First-principles data

compound & symmetry & case & functional & remark & net moment [μB per atom] \\
\hline
tetragonal CoNiS$_2$ & P$\bar{4}$m2 & - & rVV10+SOC & - & 0.01 \\
trigonal Mn$_2$ZrO$_6$ & P$\bar{3}$1m & pressurized to 5 GPa & r²SCAN0 & not the ground state & 0.67 \\
Pd2Co3 & I4/mmm & - & DFT (PBEsol) & - & 1.17 \\
MnNa2S4Sn & I-4 & biaxial ε_∥ = +3%, (001) plane & DFT (PBEsol) & doubtful: it relaxed to a cell whose proportions differ from the given one's by over 8% & 0.00 \\